{"formula": "gas-phase reaction Ru(C6H6) + Si(OH)3(Si(OH)3) → Ru(Si(OH)3)2(C6H6)", "case": "second reactant: a molecular model of an oxygen vacancy, which is an Si-Si bond; surface modeled: silica", "xc": "r2SCAN-D4//ωB97X-D3(BJ) (ωB97X-V for some structures)", "remark": "not checked against measurements; the new group bends back onto the metal, which a surface may not allow", "ΔHr(T = 298 K) [kJ mol⁻¹]": -303.1}
{"formula": "gas-phase reaction Zr(N(CH3)2)3Cp → Zr(N(CH3)2)2Cp + N(CH3)2", "xc": "rev-vdW-DF2//PBE0-D3(BJ)", "remark": "not checked against measurements", "ΔHr(T = 298 K) [kJ mol⁻¹]": 339.8}
{"formula": "gas-phase reaction Sb(iBu)3 → SbH(iBu)2 + Me2C=CH2", "xc": "CCSD(T)//PBE0-D3(BJ)", "remark": "not checked against measurements", "298 K reaction enthalpy [kJ mol⁻¹]": 93.3}
{"formula": "gas-phase reaction CH3CH2SH + cyclo[NHSiH2NHSiH2] → CH3CH2SSiH2NHSiH2NH2", "case": "second reactant: a molecular model of a silazane ring of two Si; surface modeled: silicon nitride", "xc": "r2SCAN-D4//ωB97X-D3(BJ)", "remark": "not checked against measurements; a structure keeps a stray imaginary mode", "ΔHr(T = 298 K) [kJ mol⁻¹]": -96.0}
{"formula": "gas-phase silylation Pt(CH3)3Cp + Si2H6 → Pt(SiH3)(CH3)2Cp + SiH3CH3", "xc": "ωB97M-V//ωB97X-D3(BJ)", "remark": "not checked against measurements", "ΔHr(T = 298 K) [kJ mol⁻¹]": -127.0, "Gibbs free energy of reaction at 100 °C and 1 bar [kJ mol⁻¹]": -123.3, "Gibbs free energy of reaction at 200 °C and 1 bar [kJ mol⁻¹]": -122.0, "Gibbs free energy of reaction at 300 °C and 1 bar [kJ mol⁻¹]": -120.6, "Gibbs free energy of reaction at 400 °C and 1 bar [kJ mol⁻¹]": -119.1}
{"formula": "gas-phase reaction AlH2(iPr-amd) → AlH(CH3CH(CH3)NC(CH2)NCH(CH3)CH3) + H2", "case": "iPr-amd: N,N'-diisopropylacetamidinate", "xc": "optB88-vdW//PBE0-D3(BJ)", "remark": "not checked against measurements", "ΔHr(T = 298 K) [kJ mol⁻¹]": 146.7}
{"formula": "gas-phase reaction Ru(EtCp)(dmpd) → Ru(dmpd) + EtCp", "case": "dmpd: 2,4-dimethylpentadienyl", "xc": "ωB97M(2)//PBE0-D3(BJ)", "remark": "not checked against measurements; far from the other functionals", "ΔHr(T = 298 K) [kJ mol⁻¹]": 562.4}
{"formula": "gas-phase reaction SeH(NiPr2) → SeH(NHiPr) + propene", "xc": "CCSD(T)//PBE0-D3(BJ)", "remark": "not checked against measurements", "298 K reaction enthalpy [kJ mol⁻¹]": 66.3}
{"formula": "gas-phase reaction B(vinyl)Cl2 → BHCl2 + C2H2", "xc": "r2SCAN-D4//PBE0-D3(BJ)", "remark": "not checked against measurements", "298 K reaction enthalpy [kJ mol⁻¹]": 218.2}
{"formula": "the gas-phase reaction TaI5 + H2O → TaI4(OH) + HI", "xc": "r2SCAN-D4//PBE0-D3(BJ)", "remark": "not checked against measurements", "298 K reaction enthalpy [kJ mol⁻¹]": -17.0}
{"formula": "gas-phase reaction Al(C2H5)2Br → Al(C2H5) + CH3CH2Br", "xc": "RPBE//PBE0-D3(BJ)", "remark": "not checked against measurements", "ΔHr(T = 298 K) [kJ mol⁻¹]": 284.2}
{"formula": "gas-phase reaction Ga(OEt)3 → GaH(OEt)2 + MeCHO", "xc": "CCSD(T)//PBE0-D3(BJ)", "remark": "not checked against measurements", "298 K reaction enthalpy [kJ mol⁻¹]": 106.3}